First-principles data

We ran r2SCAN meta-GGA on Nb2O3 (P4) and found that its net magnetic moment is 0.00 μB per atom.
We ran r2SCAN meta-GGA on Ca7B2 (R-3) (remark: the magnetic order is undecided) and found that its net magnetic moment is 0.13 μB per atom.
We ran r2SCAN meta-GGA on CaYCo₂N₂ (P4̄m2) and found that its density is 5.19 g/cm³, its energy above competing phases is 163 meV/atom, its cohesive energy is 5.05 eV/atom and its states at Fermi level is 0.29 per eV per atom.
We ran r2SCAN meta-GGA on Ba₂CuInS₄ (P2₁/c) and found that its calculated band gap is 1.66 eV.
We ran r²SCAN+DMFT at 600 K with a fixed double counting on Mo3Fe2 (P4/m) (double counting: fixed, bands: r2scan, kelvin: 600) and found that its magnetic ions' share of the states at the poorer edge of the gap by DMFT, taken as 0 if there is no gap or a wide band sets it is 0.00 %.
When Mg₃BiAs₂P (Pmmm) is calculated with r²SCAN+rVV10, the volume is 21.9 Å³ per atom.
We ran r2SCAN meta-GGA on the SnGe(011) surface (P2₁/m) and found that its surface energy is 0.80 J/m².
When LiBeTiF₇ (P2₁3) is calculated with r²SCAN+U, the formation energy is -3.50 eV per atom.
When Ca₂OSe (P1̄) is calculated with r2SCAN meta-GGA, the density is 3.55 g/cm³, the energy above competing phases is 89 meV/atom and the cohesive energy is 5.07 eV/atom.
When ScTaO3S (C2/m) is calculated with r²SCAN+rVV10, the formation energy is -2.95 eV per atom.
When RbSc(CO₃)₂ (C2/c) is calculated with r2SCAN meta-GGA, the volume is 13.3 Å³ per atom.
We ran r2SCAN meta-GGA on the Mn₄Rh₃Pt(0001) surface (R3̄m) and found that its surface energy is 2.35 J/m².
We ran r²SCAN+U+rVV10 on BiCoGaO₆ (P2₁) and found that its density is 6.26 g/cm³ and its energy above competing phases is 84 meV/atom.
When V₇W₂Ge (Cmmm) is calculated with r2SCAN meta-GGA, the formation energy is -0.13 eV per atom.
When Mn2SeS (P-6m2) is calculated with r2SCAN meta-GGA, the shear modulus is 35 GPa and the Young's modulus is 91 GPa.
When BaBiZnF7 (P21/c) is calculated with r2SCAN meta-GGA, the density is 6.11 g/cm³ and the cohesive energy is 4.24 eV/atom.